Computed values

When rhombohedral RbYS$_2$ (#166) is calculated with PBEsol (remark: without LO-TO splitting), the highest-frequency Γ mode without LO–TO splitting is 269 cm^-1.
We ran HSE06 on NiAu4Cu (P4/mmm) (remark: without LO-TO splitting) and found that its highest-frequency Γ mode without LO–TO splitting is 209 cm^-1.
When CaMgSi2Al (I-4m2) is calculated with MACE-MPA-0 (machine-learned potential) (remark: without LO-TO splitting), the highest-frequency Γ mode without LO–TO splitting is 318 cm^-1.
We ran PBEsol on ScZnRhO4 (Imma) (-0.75% biaxial strain in the (100) plane) (remark: without LO-TO splitting) and found that its highest-frequency Γ mode without LO–TO splitting is 642 cm^-1.
We ran r2SCAN on tetragonal Ca$_4$BiTe$_2$Br (#139) (at 1.5 GPa) (remark: without LO-TO splitting) and found that its highest-frequency Γ mode without LO–TO splitting is 191 cm^-1.
We ran MACE-MPA-0 (machine-learned potential) on Zn2SbTe (Amm2) (remark: without LO-TO splitting) and found that its highest-frequency Γ mode without LO–TO splitting is 150 cm^-1.
When cubic Ba$_3$PCl$_3$ (#221) is calculated with PBEsol (remark: without LO-TO splitting), the highest-frequency Γ mode without LO–TO splitting is 162 cm^-1.
We ran r2SCAN on monoclinic Sc$_2$S$_2$O$_6$ClF (#6) (remark: without LO-TO splitting) and found that its highest-frequency Γ mode without LO–TO splitting is 1045 cm^-1.
We ran PBEsol on trigonal Mg$_5$ZnTe$_6$ (#162) (+2% uniaxial strain along [0001], other dimensions held) (remark: without LO-TO splitting) and found that its highest-frequency Γ mode without LO–TO splitting is 276 cm^-1.
When RbGaBr3 (C2/m) is calculated with r2SCAN (remark: without LO-TO splitting), the highest-frequency Γ mode without LO–TO splitting is 311 cm^-1.
When vacancy-ordered double perovskite Cs$_2$PtBr$_6$ (#225) is calculated with r2SCAN (remark: without LO-TO splitting), the highest-frequency Γ mode without LO–TO splitting is 225 cm^-1.
When MnRuNiAl (F-43m) (+0.75% uniaxial strain along [001]) is calculated with SevenNet-0 (machine-learned potential) (remark: without LO-TO splitting), the highest-frequency Γ mode without LO–TO splitting is 285 cm^-1.
When tetragonal NbAsO$_5$ (#85) is calculated with PBEsol (remark: without LO-TO splitting), the highest-frequency Γ mode without LO–TO splitting is 955 cm^-1.
We ran PBEsol on orthorhombic Ag$_2$CdSnSe$_2$Te$_2$ (#42) (remark: without LO-TO splitting) and found that its highest-frequency Γ mode without LO–TO splitting is 201 cm^-1.
We ran BLYP on orthorhombic CsSnH (#40) (remark: without LO-TO splitting) and found that its highest-frequency Γ mode without LO–TO splitting is 1390 cm^-1.
We ran PBEsol on Rb2LuScS4 (P-3m1) (remark: without LO-TO splitting) and found that its highest-frequency Γ mode without LO–TO splitting is 337 cm^-1.